Computed values

trigonal Cd2SSe [P3m1, trigonal], under biaxial strain of -1% in the (0001) plane | DFT-PBEsol | strain normal to the (0001) plane: 0.913 %
β-O3Te, under 10 GPa | GW (G0W0@PBE) | calculated smallest direct gap: 3.062 eV
trigonal AlCuTe2 [P3m1, trigonal], under biaxial strain of -2% in the (0001) plane | DFT-PBEsol | strain normal to the (0001) plane: 1.234 %
monoclinic Ge2Sb2Te5 [Cm, monoclinic] | vdW-DF | volume: 35 Å³ per atom
tetragonal Al2LaO6Y [I-42m, tetragonal] | revPBE (remark: doubtful: it includes the strain energy of another functional's geometry) | formation energy: -3.1 eV per atom
trigonal O8Si3Sn [P3, trigonal], at the lattice parameters of GeSi3O8 | revPBE | hole mass (harmonic mean over directions): 2.327 m_e
hexagonal BCo4Lu [P6/mmm, hexagonal] | DFT (LDA) (remark: doubtful: it includes the strain energy of another functional's geometry) | formation energy: -0.4 eV per atom
hexagonal GaIn2 [P-62m, hexagonal] | rev-vdW-DF2 | formation energy: 0.0 eV per atom